Calculated properties

- zinc-blende InP (F-43m), interstitial P, charge +3, Td symmetry, local vibrational mode: the highest of 2 found about its light atoms, 3-fold degenerate, in a phonon gap: r²SCAN (remark: further local modes may be missing; may depend on the cell's size and k-points) KE(defect P)/KE(mode) 0.40, maximum single-atom fractional contribution to the kinetic energy of the mode among the 3 phosphorus atoms 2.38 Å from the defect's phosphorus atom 0.12, fraction of the mode's kinetic energy on one P atom 2.37 Å from the defect P atom 0.08, mode kinetic energy fraction on the 2nd largest contributor of the 3 P neighbors 2.38 Å from the defect's P 0.07, weight in the mode's kinetic energy distribution (KED) of a single P at 2.38 Å from the defect P, 3rd highest of 3 such atoms 0.06
- 3C-SiC (F-43m), N on C's site next to interstitial H, 3C polytype, charge 0, C2v symmetry, local vibrational mode: the 4th highest of 4, in a phonon gap: r²SCAN KE(defect N)/KE(mode) 0.67, greater of the fractional contributions to the mode kinetic energy from the 2 Si neighbours 1.85 Å away from the N of the defect 0.08, kinetic energy fraction of the mode localized on the smaller contributor of the 2 Si neighbors at 1.85 Å from the defect N 0.08, displacement angle θ relative to ⟨110⟩ (defect N) 0 degrees